Simulation summary

gaseous Hf(SiCl3)(NMe2)3, name: tris(dimethylamido)(trichlorosilyl)hafnium by binary-encounter-Bethe (BEB) theory on G0W0 levels//ωB97X-D3(BJ) (remark: not checked against measurements) → electron-impact ionization rate coefficient (Maxwellian electrons, kT = 2 eV) 1.5e-15 m³/s, electron-impact ionization rate coefficient (Maxwellian electrons, kT = 3 eV) 1.1e-14 m³/s, electron-impact ionization rate coefficient (Maxwellian electrons, kT = 5 eV) 6.6e-14 m³/s, electron-impact ionization rate coefficient (Maxwellian electrons, kT = 10 eV) 3.2e-13 m³/s
gaseous In(iPr)2, name: diisopropylindium by binary-encounter-Bethe (BEB) theory on G0W0 levels//ωB97X-D3(BJ) (remark: not checked against measurements) → electron-impact ionization rate coefficient (Maxwellian electrons, kT = 2 eV) 1.4e-15 m³/s, electron-impact ionization rate coefficient (Maxwellian electrons, kT = 3 eV) 7.6e-15 m³/s, electron-impact ionization rate coefficient (Maxwellian electrons, kT = 5 eV) 3.9e-14 m³/s, electron-impact ionization rate coefficient (Maxwellian electrons, kT = 10 eV) 1.8e-13 m³/s
gaseous SbH2(OEt), name: ethoxodihydridoantimony by binary-encounter-Bethe (BEB) theory on G0W0 levels//ωB97X-D3(BJ) (remark: not checked against measurements) → electron-impact ionization rate coefficient (Maxwellian electrons, kT = 2 eV) 3.6e-16 m³/s, electron-impact ionization rate coefficient (Maxwellian electrons, kT = 3 eV) 2.9e-15 m³/s, electron-impact ionization rate coefficient (Maxwellian electrons, kT = 5 eV) 1.9e-14 m³/s, electron-impact ionization rate coefficient (Maxwellian electrons, kT = 10 eV) 9.6e-14 m³/s
gaseous H2O, name: water by binary-encounter-Bethe (BEB) theory on G0W0 levels//ωB97X-D3(BJ) (remark: not checked against measurements) → electron-impact ionization rate coefficient (Maxwellian electrons, kT = 2 eV) 1.8e-17 m³/s, electron-impact ionization rate coefficient (Maxwellian electrons, kT = 3 eV) 2.2e-16 m³/s, electron-impact ionization rate coefficient (Maxwellian electrons, kT = 5 eV) 2e-15 m³/s, electron-impact ionization rate coefficient (Maxwellian electrons, kT = 10 eV) 1.3e-14 m³/s
gaseous SnH3(SiH3), name: trihydrido(silyl)tin by binary-encounter-Bethe (BEB) theory on G0W0 levels//ωB97X-D3(BJ) (remark: not checked against measurements) → electron-impact ionization rate coefficient (Maxwellian electrons, kT = 2 eV) 3.1e-16 m³/s, electron-impact ionization rate coefficient (Maxwellian electrons, kT = 3 eV) 2.7e-15 m³/s, electron-impact ionization rate coefficient (Maxwellian electrons, kT = 5 eV) 1.8e-14 m³/s, electron-impact ionization rate coefficient (Maxwellian electrons, kT = 10 eV) 8.5e-14 m³/s
gaseous GaH2(OEt), name: ethoxodihydridogallium by binary-encounter-Bethe (BEB) theory on G0W0 levels//ωB97X-D3(BJ) (remark: not checked against measurements) → electron-impact ionization rate coefficient (Maxwellian electrons, kT = 2 eV) 2.1e-16 m³/s, electron-impact ionization rate coefficient (Maxwellian electrons, kT = 3 eV) 1.9e-15 m³/s, electron-impact ionization rate coefficient (Maxwellian electrons, kT = 5 eV) 1.4e-14 m³/s, electron-impact ionization rate coefficient (Maxwellian electrons, kT = 10 eV) 7.5e-14 m³/s
gaseous SiCl2(NH2), name: amidodichlorosilicon by binary-encounter-Bethe (BEB) theory on G0W0 levels//ωB97X-D3(BJ) (remark: not checked against measurements) → electron-impact ionization rate coefficient (Maxwellian electrons, kT = 2 eV) 3.6e-16 m³/s, electron-impact ionization rate coefficient (Maxwellian electrons, kT = 3 eV) 2.8e-15 m³/s, electron-impact ionization rate coefficient (Maxwellian electrons, kT = 5 eV) 1.8e-14 m³/s, electron-impact ionization rate coefficient (Maxwellian electrons, kT = 10 eV) 9.2e-14 m³/s
gaseous C2F3, name: trifluorovinyl radical by binary-encounter-Bethe (BEB) theory on G0W0 levels//ωB97X-D3(BJ) (remark: not checked against measurements) → electron-impact ionization rate coefficient (Maxwellian electrons, kT = 2 eV) 6.3e-17 m³/s, electron-impact ionization rate coefficient (Maxwellian electrons, kT = 3 eV) 6e-16 m³/s, electron-impact ionization rate coefficient (Maxwellian electrons, kT = 5 eV) 4.7e-15 m³/s, electron-impact ionization rate coefficient (Maxwellian electrons, kT = 10 eV) 3.1e-14 m³/s
gaseous Ga(hfac), name: (hexafluoroacetylacetonato)gallium by binary-encounter-Bethe (BEB) theory on G0W0 levels//ωB97X-D3(BJ) (remark: not checked against measurements) → electron-impact ionization rate coefficient (Maxwellian electrons, kT = 2 eV) 2.8e-16 m³/s, electron-impact ionization rate coefficient (Maxwellian electrons, kT = 3 eV) 2.4e-15 m³/s, electron-impact ionization rate coefficient (Maxwellian electrons, kT = 5 eV) 1.7e-14 m³/s, electron-impact ionization rate coefficient (Maxwellian electrons, kT = 10 eV) 1.1e-13 m³/s
gaseous WOCl4(AsH3), name: (arsine)tetrachlorooxotungsten by binary-encounter-Bethe (BEB) theory on G0W0 levels//ωB97X-D3(BJ) (remark: not checked against measurements) → electron-impact ionization rate coefficient (Maxwellian electrons, kT = 2 eV) 4.8e-16 m³/s, electron-impact ionization rate coefficient (Maxwellian electrons, kT = 3 eV) 4.6e-15 m³/s, electron-impact ionization rate coefficient (Maxwellian electrons, kT = 5 eV) 3.3e-14 m³/s, electron-impact ionization rate coefficient (Maxwellian electrons, kT = 10 eV) 1.8e-13 m³/s
gaseous GaCl2(OPh), name: dichloro(phenoxo)gallium by binary-encounter-Bethe (BEB) theory on G0W0 levels//ωB97X-D3(BJ) (remark: not checked against measurements) → electron-impact ionization rate coefficient (Maxwellian electrons, kT = 2 eV) 6.4e-16 m³/s, electron-impact ionization rate coefficient (Maxwellian electrons, kT = 3 eV) 5e-15 m³/s, electron-impact ionization rate coefficient (Maxwellian electrons, kT = 5 eV) 3.2e-14 m³/s, electron-impact ionization rate coefficient (Maxwellian electrons, kT = 10 eV) 1.7e-13 m³/s
gaseous ZrF4(CO), name: carbonyltetrafluorozirconium by binary-encounter-Bethe (BEB) theory on G0W0 levels//ωB97X-D3(BJ) (remark: not checked against measurements) → electron-impact ionization rate coefficient (Maxwellian electrons, kT = 2 eV) 3e-17 m³/s, electron-impact ionization rate coefficient (Maxwellian electrons, kT = 3 eV) 5.2e-16 m³/s, electron-impact ionization rate coefficient (Maxwellian electrons, kT = 5 eV) 6e-15 m³/s, electron-impact ionization rate coefficient (Maxwellian electrons, kT = 10 eV) 4.7e-14 m³/s
gaseous CFI, name: fluoroiodomethylene by binary-encounter-Bethe (BEB) theory on G0W0 levels//ωB97X-D3(BJ) (remark: not checked against measurements) → electron-impact ionization rate coefficient (Maxwellian electrons, kT = 2 eV) 3e-16 m³/s, electron-impact ionization rate coefficient (Maxwellian electrons, kT = 3 eV) 2.3e-15 m³/s, electron-impact ionization rate coefficient (Maxwellian electrons, kT = 5 eV) 1.4e-14 m³/s, electron-impact ionization rate coefficient (Maxwellian electrons, kT = 10 eV) 6.3e-14 m³/s
gaseous NbCl5(py), name: pentachloro(pyridine)niobium by binary-encounter-Bethe (BEB) theory on G0W0 levels//ωB97X-D3(BJ) (remark: not checked against measurements) → electron-impact ionization rate coefficient (Maxwellian electrons, kT = 2 eV) 8e-16 m³/s, electron-impact ionization rate coefficient (Maxwellian electrons, kT = 3 eV) 7.2e-15 m³/s, electron-impact ionization rate coefficient (Maxwellian electrons, kT = 5 eV) 4.9e-14 m³/s, electron-impact ionization rate coefficient (Maxwellian electrons, kT = 10 eV) 2.5e-13 m³/s
gaseous ZrCpMe3, name: (cyclopentadienyl)trimethylzirconium by binary-encounter-Bethe (BEB) theory on Hartree-Fock orbitals with an ωB97M-V threshold (remark: not checked against measurements) → electron-impact ionization rate coefficient (Maxwellian electrons, kT = 2 eV) 9.6e-16 m³/s, electron-impact ionization rate coefficient (Maxwellian electrons, kT = 3 eV) 6.7e-15 m³/s
gaseous Mg(vinyl)2, name: divinylmagnesium by binary-encounter-Bethe (BEB) theory on G0W0 levels//ωB97X-D3(BJ) (remark: not checked against measurements) → electron-impact ionization rate coefficient (Maxwellian electrons, kT = 2 eV) 6.2e-16 m³/s, electron-impact ionization rate coefficient (Maxwellian electrons, kT = 3 eV) 4.4e-15 m³/s, electron-impact ionization rate coefficient (Maxwellian electrons, kT = 5 eV) 2.5e-14 m³/s, electron-impact ionization rate coefficient (Maxwellian electrons, kT = 10 eV) 1.1e-13 m³/s